DFT results

| crystal | space group | system | method | remark | result |
|---|---|---|---|---|---|
| SiH2I2 on bare, buckled-dimer Si0.5Ge0.5(100) with p(2×2) periodicity | - | not dissociated, surface concentration 0.82E14 cm-2 | r2SCAN+rVV10 | one random arrangement of the alloy; at best metastable, as a reacted form is lower in r2SCAN+rVV10 | sum of the net atomic Bader charges over the adsorbate 0.09 e; change in vacuum level on adsorption -0.52 eV |
| titanium disilicide (TiSi2) | #70 | C54 structure, axes b < a < c, in biaxial tension in (010), equal strains in the plane, free along its normal | r²SCAN | past the first instability in r2SCAN | length of the most stretched Ti–Si bond at 10% biaxial strain 3.212 Å; length of the most stretched Ti–Si bond at 12% biaxial strain 3.318 Å; length of the most stretched Ti–Si bond at 14% biaxial strain 3.420 Å; length of the most stretched Ti–Si bond at 16% biaxial strain 3.516 Å; length of the most stretched Ti–Si bond at 18% biaxial strain 3.606 Å; length of the most stretched Ti–Si bond at 20% biaxial strain 3.691 Å |